CuAsO₂ in P-1, nanosheet, 1-layer-thick film
functional: rVV10
conduction band minimum below the vacuum level: 2.82 eV

ordered Mg₀.₅Hg₀.₅Se in Cm, (010) face, film thickness 10.7 Å
functional: HSE03
conduction band minimum below the vacuum level: 4.23 eV

Ga3Al2PSb4 in R3m, (11-20) surface, 8.5 Å film
functional: HISS+SOC
remark: doubtful: this k-mesh is coarse for a metal
conduction band minimum below the vacuum level: 3.86 eV

NbAlCa₂O₆ in P2₁/c, (010) face, film thickness 8.1 Å
functional: HISS
conduction band minimum below the vacuum level: 2.44 eV

Pb2SSe in I41/amd, (110) surface, 10.6 Å film
functional: optB88-vdW
conduction band minimum below the vacuum level: 4.43 eV

TiBa₂Se₄, slab cut parallel to the (100) plane, ≈7-Å-thick layer, indices in the ordered crystal's lattice basis
functional: r²SCAN
remark: doubtful: the smearing may have much effect on the result
conduction band minimum below the vacuum level: 4.12 eV

RbFr₂Sb in P6₃/mmc, (0001) face, film thickness 6.0 Å
functional: r²SCAN
conduction band minimum below the vacuum level: 1.43 eV

ordered YSc₀.₅In₀.₅N₂ in Pmm2, (100) face, film thickness 11.9 Å
functional: GGA-PBEsol
conduction band minimum below the vacuum level: 2.50 eV

HgZn2S3 in P3m1, (11-20) surface, 5.8 Å film
functional: LDA
conduction band minimum below the vacuum level: 3.81 eV

Li₂Ba₂SbBi in P-6m2, (11-20) face, film thickness 12.3 Å
functional: GGA-PBEsol
conduction band minimum below the vacuum level: 2.83 eV

ordered InP₀.₈Sb₀.₂ in Imm2, (100) face, film thickness 8.5 Å
functional: sX-LDA
conduction band minimum below the vacuum level: 4.05 eV

ZnBaSe₂ in P4₂/m, (101) face, film thickness 8.5 Å
functional: LDA
conduction band minimum below the vacuum level: 2.95 eV